We ran DFT-LDA on Ca6SiCO2 (No. 225) and found that its bulk elastic modulus is 75 GPa. We ran DFT-LDA on B1 zirconium mononitride and found that its bulk elastic modulus is 283 GPa. In experiments on it, the bulk modulus is 248 GPa. When ordered SnSi0.5Ge1.5N4 (No. 6) is calculated with PET-OMat-S (machine-learned potential), the bulk elastic modulus is 110 GPa. When GeC3Si12 (No. 146) is calculated with GFN1-xTB (tight binding), the bulk elastic modulus is 112 GPa. When Fe6AlAsN2 (No. 121) is calculated with PET-OMat-S (machine-learned potential), the bulk elastic modulus is 132 GPa. We ran PET-OMat-S (machine-learned potential) on Al4Ga2PAs2Sb3 (Pm) and found that its bulk elastic modulus is 56 GPa. We ran GGA-PBEsol on LuLa (No. 187) and found that its bulk elastic modulus is 35 GPa. When TiBiFe2O6 (No. 146) is calculated with SevenNet-l3i5 (machine-learned potential) (remark: not the ground state), the bulk elastic modulus is 131 GPa. We ran PET-OMAD-S (machine-learned potential) on KNa5Sb2 (P3m1) and found that its bulk elastic modulus is 18 GPa. When In3Ga3AsP4Sb (Pm) is calculated with PET-OMat-S (machine-learned potential), the bulk elastic modulus is 58 GPa. We ran PET-OMat-S+D3(BJ) (machine-learned potential) on CsSrI2Cl (No. 6) and found that its bulk elastic modulus is 15 GPa. We ran PET-OMAD-S (machine-learned potential) on ordered Zn0.75Cd0.25Te0.25Se0.5S0.25 (No. 8) and found that its bulk elastic modulus is 58 GPa. We ran MACE-MPA-0 (machine-learned potential) on Ag2AlGaTe4 (I-4) and found that its bulk elastic modulus is 38 GPa. We ran r2SCAN meta-GGA on In2PN (No. 115) and found that its bulk elastic modulus is 94 GPa. We ran SevenNet-0 (machine-learned potential) on Sn3Si5GeC9 (No. 157) and found that its bulk elastic modulus is 184 GPa. We ran GGA-PBE on ordered AlAs0.5Sb0.5 (No. 31) and found that its bulk elastic modulus is 57 GPa.